Calculated properties

- Sr₂GeS₄ (space group No. 11), hole-type charge carriers: r2SCAN + SOC highest power factor over relaxation time (300 K) 10 ×10¹⁰ W/(m K² s), highest power factor over relaxation time (600 K) 21 ×10¹⁰ W/(m K² s), highest power factor over relaxation time (900 K) 30 ×10¹⁰ W/(m K² s)